Computed values

crystal & system & method & remark & result \\
\hline
free-standing (001) slab of polar orthorhombic (Pca21) HfO2 with 6 cation layers & c as the polar axis, negative surface decorated with H⁺ and positive surface with OH⁻, 1 of each per 1×2 cell of area 52 Å² & r²SCAN+rVV10 & the same calculation in HSE06 missed its lab check; sensitive to the arrangement of H; the k-mesh can miss a band edge & ionization energy from the bulk VBM at the positive polar surface 8.17 eV; bulk-referenced ionization potential of the negatively polarized surface 7.42 eV \\
free-standing ZrO2 slab (parent phase: tetragonal P42/nmc, orientation: (101), cation layers: 10) & orientation given in the axes of a 3.6 × 3.6 × 5.2 Å cell, both faces clean & r²SCAN+rVV10 & the same calculation in HSE06 missed its lab check; the k-mesh can miss a band edge & IE from the bulk valence band edge (two-face mean) 7.55 eV \\
a free-standing (010) film of 6 cation layers cut from monoclinic (P21/c) Hf0.5Zr0.5O2 & Hf and Zr in alternate planes, with 1 HCl taken up on each face per 27 Å² cell & r²SCAN+rVV10 & not checked against measurements; sensitive to the arrangement of H; the k-mesh can miss a band edge & ionisation potential referenced to the higher of the two faces' vacuum levels 7.97 eV; ionization potential (IP) at the face with the lower vacuum level 7.93 eV; electron affinity (E_vac − EC), higher-E_vac face 3.97 eV; E_vac − E_CBM on the side where the vacuum level is lower 3.93 eV; computed E_gap (counting any surface states) 3.99 eV \\